Calculated properties

RuBaSbO$_{6}$ (P312) by r2SCAN → magnetic moment per atom 0.0 μ_B/atom
Y3Sc2Ge3 (P63/mcm) by r2SCAN → magnetic moment per atom 0.1 μ_B/atom
Na2CeCrF8 (P-1) by r²SCAN+U → magnetic moment per atom 0.3 μ_B/atom
MoGaO$_{4}$ (I4$_{1}$md) by r²SCAN+U → magnetic moment per atom 0.0 μ_B/atom